* monoclinic Pd2GeSi (P21, no. 4), +3% equibiaxial strain in (100): DFT (PBE) N(E) within ~0.2 eV of E_F 0.289 states/eV per atom